Simulation summary

hybrid DFT (HSE06) gives HgBi2 (No. 164) (remark: doubtful) a Fermi velocity averaged over the Fermi surface of 7.309 10⁵ m/s.